Simulation summary

HCOOH adsorbed on Rh(111) precovered with 9.9 F per nm², 1.01 nm² cell | r²SCAN+rVV10//rev-vdW-DF2 (remark: the same calculation in rev-vdW-DF2 missed its lab check on clean surfaces; the slab's lower magnetic state isn't used) | surface binding energy of the adsorbate, E_b (negative if bound) -1.67 eV